Sn_Cu at the (211) twin boundary in θ-CuAl2, substitutional at the most compressed Cu site, one solute per 0.74 nm² by r²SCAN (remark: not checked against measurements; a lower, rearranged form isn't counted) -> energy of the segregated solute minus that of the solute on a substitutional site in bulk CuAl2 0.00 eV
Cu substituting for Al at the coincidence interface of Al-terminated θ-CuAl2(001) with TiN(001), one antisite atom per 0.72 nm², matched at 1:4 surface cells, rotated by 0°, TiN strained by 0.3% and 0.3% by RPBE (remark: not checked against measurements; an idealized interface, with no sites tried inside the TiN; the antisite atom relaxes over 1 Å off that site) -> minimum segregation energy over all sites, relative to a substitutional site in bulk CuAl2 (negative if bound) -0.34 eV
P substituting for Al at the coincidence interface of Al-terminated θ-CuAl2(001) with two sheets of graphene, 1 solute atom/1.08 nm², supercell matching 3:20 surface cells, rotation θ = 15°, ε(graphene) = 3.5%, -0.4% by RPBE+D4 (remark: not checked against measurements; an idealized interface, with no sites tried inside the graphene) -> minimum segregation energy over all sites, relative to a substitutional site in bulk CuAl2 (negative if bound) -0.68 eV
Al substituting for Cu at the coincidence interface of Al-terminated θ-CuAl2(001) with O-terminated α-quartz SiO2(0001), 1 antisite/1.08 nm², 3:5 surface-cell match, twist angle 15°, strain in SiO2 of 3.5% and -0.4% by PBEsol (remark: not checked against measurements; an idealized interface, with no sites tried inside the SiO2; the partner has distorted) -> minimum segregation energy over all sites, relative to a substitutional site in bulk CuAl2 (negative if bound) -0.24 eV
S substituting for Al at the metastable form of the coincidence interface of Al-terminated θ-CuAl2(001) with N-terminated WC-type TaN(0001), solute on the most open Al site, one per 1.08 nm², 3:15 cell match, 15° rotation, TaN strain 0.1% and -3.7% by r²SCAN (remark: not checked against measurements; an idealized interface, with no sites tried inside the TaN; the clean interface may be only metastable; a lower structure may exist) -> energy of the segregated solute minus that of the solute on a substitutional site in bulk CuAl2 -0.57 eV
Cl substituting for Cu at the coincidence interface of Al-terminated θ-CuAl2(001) with Ti(0001), substituting on the most compressed Cu site, one solute atom per 1.08 nm², matched at 3:15 surface cells, rotated by 15°, Ti strained by 0.1% and -3.6% by r²SCAN (remark: not checked against measurements; an idealized interface, with no sites tried inside the Ti; the partner has distorted; the host has moments that may be an artifact; the interface was relaxed in a higher electronic state; the solute relaxes over 1 Å off that site) -> energy of the segregated solute minus that of the solute on a substitutional site in bulk CuAl2 -2.34 eV